When cubic TiPdPb (F-43m) (at the lattice parameters of TiPdSn) is calculated with HSE06 hybrid DFT, the calculated electronic band gap is 0.6 eV.
When trigonal Mn6N (P-31m) is calculated with PBEsol+SOC, the density of states N(E) averaged over approximately EF ± 0.2 eV is 1.084 states/eV per atom.
When In4AuAs5 (Imm2) is calculated with HSE06 hybrid DFT, the calculated electronic band gap is 0.0 eV.
When trigonal Sn2ZrS4Se2 (P3m1) is calculated with vdW-DF-cx, the volume is 23 Å^3/atom.
We ran r2SCAN meta-GGA on orthorhombic ZrTiGe2O8 (Immm) and found that its lowest zone-center optical phonon frequency (negative if imaginary) is 72.86 cm^-1.
When rhombohedral MnPtCl6 (R-3) is calculated with r²SCAN+rVV10 (remark: doubtful: it includes the strain energy of another functional's geometry), the ΔHf is -1.0 eV atom⁻¹.
We ran PET-OMAD-S (machine-learned potential) on monoclinic Cd2HgSe2S (Cm) and found that its volume is 27 Å^3/atom.
When Ga3Al2P5 (Imm2) is calculated with DFT (PBEsol), the lowest zone-center optical phonon frequency (negative if imaginary) is 83.46 cm^-1, the average κL at 300 K is 38.19 W/mK and the average κL at 300 K (isotopically pure) is 39.15 W/mK.